First-principles data

Compound	Space group	System	Method	Plasma energy ħω_p calculated with r2SCAN, including any SOC shift [eV]
orthorhombic TaNbMo	Fmm2	-	the bands' velocities (r²SCAN, with PBEsol's spin-orbit correction)	7.52
trigonal HfTaN	P3m1	spin-orbit: if heavy	the bands' velocities (r²SCAN, with PBEsol's spin-orbit correction)	3.35
tetragonal Hf$_2$GaSb$_3$	P$\bar{4}$m2	-	the bands' velocities (r²SCAN, with PBEsol's spin-orbit correction)	3.91
Ba2SrIr	Immm	-	the bands' velocities (r²SCAN, with PBEsol's spin-orbit correction)	2.11
tetragonal Ta$_4$SeS	P4mm	-	the bands' velocities (r²SCAN, with PBEsol's spin-orbit correction)	2.34
rhombohedral HfTiN$_2$	R$\bar{3}$m	-	the bands' velocities (r²SCAN, with PBEsol's spin-orbit correction)	7.05
tetragonal ScPtCu$_2$	I4/mmm	spin-orbit: if heavy	the bands' velocities (r²SCAN, with PBEsol's spin-orbit correction)	5.00
rhombohedral TaMo$_2$C$_2$	R$\bar{3}$m	-	the bands' velocities (r²SCAN, with PBEsol's spin-orbit correction)	5.61
cubic La$_3$SbO	Pm$\bar{3}$m	-	the bands' velocities (r²SCAN, with PBEsol's spin-orbit correction)	5.24
orthorhombic Hf$_3$ZnN	Cmcm	spin-orbit: if heavy	the bands' velocities (r²SCAN, with PBEsol's spin-orbit correction)	3.84
orthorhombic Ta$_3$GaSi	Pmc2$_1$	spin-orbit: if heavy	the bands' velocities (r²SCAN, with PBEsol's spin-orbit correction)	2.45
orthorhombic ScHf$_2$N$_3$	Immm	spin-orbit: if heavy	the bands' velocities (r²SCAN, with PBEsol's spin-orbit correction)	7.36
purple plague (AuAl$_2$)	-	-	the bands' velocities (r²SCAN, with PBEsol's spin-orbit correction)	7.04
orthorhombic W$_2$AlB$_2$	Cmmm	spin-orbit: if heavy	the bands' velocities (r²SCAN, with PBEsol's spin-orbit correction)	5.00
cubic LiAuBi	F$\bar{4}$3m	-	the bands' velocities (r²SCAN, with PBEsol's spin-orbit correction)	4.97
YTaCo4B4	P4/mmm	-	the bands' velocities (r²SCAN, with PBEsol's spin-orbit correction)	3.85
hexagonal Sc$_2$SbTe	P6$_3$/mmc	-	the bands' velocities (r²SCAN, with PBEsol's spin-orbit correction)	3.18
tetragonal Zr$_2$Be$_2$Tl	P4/mbm	spin-orbit: if heavy	the bands' velocities (r²SCAN, with PBEsol's spin-orbit correction)	2.99
Sr4Pd3Hg	Pmm2	-	the bands' velocities (r²SCAN, with PBEsol's spin-orbit correction)	2.97
orthorhombic Hf$_3$Ni$_4$Ge$_4$	Immm	-	the bands' velocities (r²SCAN, with PBEsol's spin-orbit correction)	2.11
Ba3Pd4Sb4	C2/m	-	the bands' velocities (r²SCAN, with PBEsol's spin-orbit correction)	2.87
TiGeSb	P4/nmm	-	the bands' velocities (r²SCAN, with PBEsol's spin-orbit correction)	3.97
LaTaSi3	P63/mmc	-	the bands' velocities (r²SCAN, with PBEsol's spin-orbit correction)	3.01
BaPdSn3	I4mm	spin-orbit: if heavy	the bands' velocities (r²SCAN, with PBEsol's spin-orbit correction)	4.42